HSE06 on r2SCAN geometries run on amorphous In-Ga-Zn-O (In:Ga:Zn = 1:1:4), Zn atom (bonded to 4 O at 1.89 to 2.04 Å), no defects, quench #1 (remark: such values missed their lab check; a learned potential made the glass) finished: ⁶⁷Zn NMR quadrupolar coupling parameter C_Q = 37.5 MHz
r²SCAN run on amorphous In-Ga-Zn-O (In:Ga:Zn = 1:3:6), Zn atom (bonded to 4 O; 3.55 Å from the defect) at an O vacancy holding one H (charge +1; as H on metal; the missing O was bonded to 1 In, 1 Ga and 1 Zn; nearest metals Ga at 2.0 Å, Zn at 2.3 Å, In at 2.7 Å, Zn at 3.3 Å and Zn at 3.5 Å) (remark: such values missed their lab check; a learned potential made the glass; includes a lasting rearrangement of the glass) finished: ⁶⁷Zn NMR quadrupolar coupling parameter C_Q = -14.6 MHz, electric-field-gradient (EFG) asymmetry η = 0.74
HSE06 on r2SCAN geometries run on a-InGaZnO4 (cooling rate 3 K/ps), Zn atom (bonded to 5 O at 1.89 to 2.33 Å), no defects, quench #5 (remark: such values missed their lab check; a learned potential made the glass) finished: ⁶⁷Zn NMR quadrupolar coupling parameter C_Q = -32.6 MHz
LAK on r2SCAN geometries run on amorphous indium-zinc oxide (1:1 In:Zn), Zn atom (bonded to 5 O; 3.69 Å from the defect) at an O vacancy holding one H (charge -1; as H on metal; the missing O was bonded to 1 In and 3 Zn; nearest metals Zn at 1.8 Å, Zn at 2.1 Å, In at 2.2 Å, Zn at 2.4 Å and Zn at 3.3 Å) (remark: such values missed their lab check; a learned potential made the glass; it may ionize in a larger cell; metals trap two of the electrons, and in HSE06 such forms are almost never as stable as charge +1) finished: ⁶⁷Zn NMR quadrupolar coupling parameter C_Q = -16.9 MHz
HSE06 on r2SCAN geometries run on amorphous In-Ga-Zn-O (In:Ga:Zn = 1:1:2), Zn atom (bonded to 4 O at 1.91 to 2.09 Å), no defects, quench #4 (remark: such values missed their lab check; a learned potential made the glass) finished: ⁶⁷Zn NMR quadrupolar coupling parameter C_Q = 26.5 MHz
r²SCAN run on amorphous Ga-Zn oxide (Ga:Zn = 2:1), Zn atom (bonded to 4 O; 2.63 Å from the defect) at interstitial H (charge -1; as a hydroxyl; nearest metals Ga at 2.5 Å, Ga at 2.5 Å, Zn at 2.6 Å, Zn at 2.7 Å and Ga at 3.1 Å) (remark: such values missed their lab check; a learned potential made the glass; metals trap two of the electrons, and in HSE06 such forms are almost never as stable as charge +1; includes a lasting rearrangement of the glass) finished: ⁶⁷Zn NMR quadrupolar coupling parameter C_Q = -14.0 MHz, electric-field-gradient (EFG) asymmetry η = 0.87
HSE06 on r2SCAN geometries run on amorphous In-Ga-Zn oxide (In:Ga:Zn = 1:3:2), Zn atom (bonded to 4 O at 1.92 to 2.03 Å), defect-free, quenched sample 2 (remark: such values missed their lab check; a learned potential made the glass) finished: ⁶⁷Zn NMR quadrupolar coupling parameter C_Q = 24.7 MHz
HSE06 on r2SCAN geometries run on amorphous Ga-Zn oxide (Ga:Zn = 1:2), Zn atom (bonded to 4 O; 3.62 Å from the defect) at an O vacancy holding one H (charge -1; as H on metal; the missing O was bonded to 2 Ga and 1 Zn; nearest metals Ga at 1.6 Å, Ga at 1.7 Å, Zn at 2.1 Å, Zn at 2.6 Å and Zn at 3.5 Å) (remark: such values missed their lab check; a learned potential made the glass; metals trap two of the electrons, and in HSE06 such forms are almost never as stable as charge +1) finished: ⁶⁷Zn NMR quadrupolar coupling parameter C_Q = 31.6 MHz